Formula	Space group	Case	Theory	D(E) averaged from about 0.4 eV below to about 0.4 eV above E$_F$ [states/eV per atom]
Cu2C3S3	P-1	Bi substituting for Cu (site 1 of 3), 25% Bi	GGA-PBEsol	0.247
hexagonal MgB$_2$	-	Bi at the Mg position, 12.5% Bi	r²SCAN	0.201
LaFeCN	P4/nmm	-	HSE06	0.255
Sc$_6$GeS$_5$	C2/m	-	HISS	0.340